Calculated properties

We ran r2SCAN+rVV10 on calcium- and tantalum-codoped Hf0.5Zr0.5O2, space group Pbcn (No. 60), cation-site fractions 3.12% Ca and 6.25% Ta (stress-free, Zr15Hf14Ta2CaO64 SQS supercell, one configuration) and found that its ECN of Ca is 5.9, its average length of bonds to Ca is 2.257 Å, its ECN of O is 2.8 and its average length of bonds to O is 2.081 Å.
We ran r2SCAN+rVV10 on a SrTiO3-based perovskite alloy with 6 Ca on the Sr sublattice and 6 Zr on the Ti sublattice per 8 formula units (single SQS, zero stress, space group P1) (remark: not checked against measurements) and found that its ECoN(Ca) is 6.7, its Δr_max(Ca) from the ideal site is 0.34 Å, its mean Zr–X distance (X = bonded atom) is 2.090 Å, its minimum Zr bond distance d_min is 2.054 Å, its ECoN(Zr) is 6 and its Δr_max(Zr) from the ideal site is 0.06 Å.